| Crystal | Symmetry | Case | Functional | Workfunction [eV] |
|---|---|---|---|---|
| GaTa2C MAX phase | - | (10-10) facet, terminated by half a layer of C over Ta2Ga | DFT-r2SCAN | 4.64 |
| In5YCa4 | #123 | (100) facet, terminated by In (out of 5 In) over Ca4Y | DFT-r2SCAN | 3.34 |
| Nb4Sr3O12 | #204 | (211) facet, terminated by O (out of 3 O) over O | DFT-r2SCAN | 3.02 |
| Hf6ScN8 | #225 | (111) facet, terminated by half a layer of Hf over 4 N | DFT-r2SCAN | 3.48 |
| ThRhSb | F-43m | (111) surface, ending in Th over Rh | r2SCAN+rVV10 | 2.58 |
| CoTaSi | #62 | (100) facet, terminated by Co over Si | DFT-r2SCAN | 4.82 |
| LaPd5Si2 | Immm | (100) surface, ending in LaPd5Si2 over LaPd5Si2 | DFT-r2SCAN | 4.15 |
| vulcanite CuTe | Pmmn | (001) surface, ending in Te over Cu | r2SCAN+rVV10 | 4.66 |